1. amorphous In-Ga-Zn-O (In:Ga:Zn = 2:1:3), Zn atom (bonded to 4 O; 3.45 Å from the defect) at interstitial H (charge +1; as a hydroxyl; nearest metals Zn at 2.5 Å, Zn at 2.5 Å, Zn at 2.6 Å, In at 2.7 Å and In at 3.2 Å): LAK on r2SCAN geometries (remark: such values missed their lab check; a learned potential made the glass; includes a lasting rearrangement of the glass) ⁶⁷Zn C_Q 51.5 MHz
2. a-GaZnO (Ga:Zn = 5:1), Zn atom (bonded to 5 O; to 4 O without the defect; 2.55 Å from the defect) at interstitial H (charge +1; as a hydroxyl; nearest metals Ga at 2.4 Å, Zn at 2.5 Å, Zn at 2.5 Å, Ga at 2.6 Å and Ga at 2.8 Å): LAK on r2SCAN geometries (remark: such values missed their lab check; a learned potential made the glass) ⁶⁷Zn C_Q -25.8 MHz
3. a-GaZnO (Ga:Zn = 1:5), Zn atom (bonded to 3 O and 1 H; to 4 O without the defect; 1.89 Å from the defect) at an O vacancy holding one H (charge +1; as H on metal; the missing O was bonded to 2 Ga and 1 Zn; nearest metals Ga at 1.7 Å, Zn at 2.0 Å, Ga at 2.9 Å, Zn at 3.1 Å and Ga at 3.4 Å): HSE06 on r2SCAN geometries (remark: such values missed their lab check; a learned potential made the glass) ⁶⁷Zn C_Q 27.0 MHz
4. a-InZnO (In:Zn = 1:2), Zn atom (bonded to 5 O; to 4 O without the defect; 3.67 Å from the defect) at an O vacancy holding one H (charge -1; as H on metal; the missing O was bonded to 4 Zn; nearest metals Zn at 1.7 Å, Zn at 1.8 Å, Zn at 2.3 Å, Zn at 3.2 Å and Zn at 3.4 Å): HSE06 on r2SCAN geometries (remark: such values missed their lab check; a learned potential made the glass; it may ionize in a larger cell; metals trap two of the electrons, and in HSE06 such forms are almost never as stable as charge +1; includes a lasting rearrangement of the glass) ⁶⁷Zn C_Q -21.4 MHz
5. a-InZnO (In:Zn = 1:5), Zn atom (bonded to 4 O at 1.96 to 2.05 Å), non-defective cell, melt-quench realization 5: r2SCAN with semicore states (remark: such values missed their lab check; a learned potential made the glass) ⁶⁷Zn C_Q -20.2 MHz
6. amorphous In-Ga-Zn-O (In:Ga:Zn = 1:1:4), Zn atom (bonded to 4 O; 3.29 Å from the defect) at an O vacancy with one H 3.8 Å away (charge -1; as H on metal; the missing O was bonded to 1 In, 1 Ga and 2 Zn; the metals nearest to the vacant site are Zn at 1.6 Å, In at 1.6 Å, Zn at 2.1 Å, Zn at 2.4 Å and Ga at 2.9 Å): HSE06 on r2SCAN geometries (remark: such values missed their lab check; a learned potential made the glass; it may ionize in a larger cell; metals trap two of the electrons, and in HSE06 such forms are almost never as stable as charge +1) ⁶⁷Zn C_Q 13.4 MHz
7. amorphous In-Zn oxide (In:Zn = 1:3), Zn atom (bonded to 4 O; 2.59 Å from the defect) at interstitial H (charge +1; as a hydroxyl; nearest metals Zn at 2.4 Å, Zn at 2.4 Å, Zn at 2.6 Å, Zn at 2.6 Å and In at 2.6 Å): LAK on r2SCAN geometries (remark: such values missed their lab check; a learned potential made the glass) ⁶⁷Zn C_Q -24.5 MHz
8. a-InZnO (In:Zn = 2:1), Zn atom (bonded to 5 O at 1.93 to 2.34 Å), non-defective cell, melt-quench realization 6: r2SCAN with semicore states (remark: such values missed their lab check; a learned potential made the glass) ⁶⁷Zn C_Q -19.9 MHz
9. amorphous In-Ga-Zn oxide (In:Ga:Zn = 3:1:2), Zn atom (bonded to 4 O; to 5 O without the defect; 3.70 Å from the defect) at an O vacancy with one H 3.3 Å away (charge -1; as H on metal; the missing O was bonded to 3 In and 1 Zn; the metals nearest to the vacant site are In at 1.7 Å, In at 2.1 Å, In at 2.5 Å, In at 2.7 Å and Zn at 3.7 Å): r2SCAN (remark: such values missed their lab check; a learned potential made the glass; it may ionize in a larger cell; metals trap two of the electrons, and in HSE06 such forms are almost never as stable as charge +1) ⁶⁷Zn C_Q -16.1 MHz, quadrupolar asymmetry 0.86
10. amorphous In-Ga-Zn-O (In:Ga:Zn = 1:3:6), Zn atom (bonded to 4 O at 1.93 to 2.02 Å), non-defective cell, melt-quench realization 8: r2SCAN with semicore states (remark: such values missed their lab check; a learned potential made the glass) ⁶⁷Zn C_Q 14.9 MHz
11. amorphous In-Ga-Zn-O (In:Ga:Zn = 2:1:2), Zn atom (bonded to 4 O at 1.94 to 2.08 Å), non-defective cell, melt-quench realization 7: r2SCAN with semicore states (remark: such values missed their lab check; a learned potential made the glass) ⁶⁷Zn C_Q -26.7 MHz
12. a-GaZnO (Ga:Zn = 2:1), Zn atom (bonded to 4 O at 1.91 to 2.12 Å), non-defective cell, melt-quench realization 5: r2SCAN with semicore states (remark: such values missed their lab check; a learned potential made the glass; the sign means little, as η is near 1) ⁶⁷Zn C_Q -16.5 MHz
13. a-GaZnO (Ga:Zn = 1:1), Zn atom (bonded to 3 O and 1 H; to 4 O without the defect; 1.72 Å from the defect) at an O vacancy holding one H (charge -1; as H on metal; the missing O was bonded to 2 Ga and 1 Zn; nearest metals Ga at 1.2 Å, Ga at 1.8 Å, Zn at 2.1 Å, Ga at 3.4 Å and Ga at 3.7 Å): LAK on r2SCAN geometries (remark: such values missed their lab check; a learned potential made the glass; metals trap two of the electrons) ⁶⁷Zn C_Q 16.0 MHz
14. amorphous In-Ga-Zn-O (In:Ga:Zn = 1:1:2), Zn atom (bonded to 4 O; 3.56 Å from the defect) at an O vacancy holding two H (charge +2; as one H on metal and a hydroxyl; the missing O was bonded to 1 In, 1 Ga and 2 Zn; nearest metals Zn at 2.0 Å, Zn at 2.0 Å, In at 2.2 Å, Ga at 2.4 Å and Zn at 3.4 Å): r2SCAN (remark: such values missed their lab check; a learned potential made the glass) ⁶⁷Zn C_Q 14.3 MHz, quadrupolar asymmetry 0.69
15. a-GaZnO (Ga:Zn = 1:2), Zn atom (neighbours O at 1.86, 1.91 and 1.94 Å; nearest metal Zn at 2.76 Å; 2.15 Å from the defect) at an O vacancy (charge +2; the missing O was bonded to 3 Zn; nearest metals Zn at 2.1 Å, Zn at 2.7 Å, Zn at 2.7 Å, Ga at 3.2 Å and Zn at 3.3 Å): HSE06 on r2SCAN geometries (remark: such values missed their lab check; a learned potential made the glass; includes a lasting rearrangement of the glass) ⁶⁷Zn C_Q 52.4 MHz, quadrupolar asymmetry 0.35
16. amorphous In-Ga-Zn-O (In:Ga:Zn = 5:1:6), Zn atom (bonded to 5 O at 1.99 to 2.27 Å) (the lower in coupling of 2 such), non-defective cell, melt-quench realization 6: r2SCAN with semicore states (remark: such values missed their lab check; a learned potential made the glass) ⁶⁷Zn C_Q 13.2 MHz
17. non-crystalline InGaZnO4, Zn atom (bonded to 4 O; 1.87 Å from the defect) at an O vacancy (charge +2; the missing O was bonded to 1 In, 1 Ga and 2 Zn; nearest metals Zn at 1.9 Å, Ga at 2.0 Å, Zn at 2.4 Å, In at 2.5 Å and Ga at 3.2 Å): r2SCAN (remark: such values missed their lab check; a learned potential made the glass) ⁶⁷Zn C_Q 20.6 MHz, quadrupolar asymmetry 0.57